## ClH2O2Tm in Pnma, no. 62
r2SCAN+rVV10 results
average Bader charge of Tm: 2.25 e
average Bader charge of O: -1.33 e
average Bader charge of H: 0.59 e
average Bader charge of Cl: -0.77 e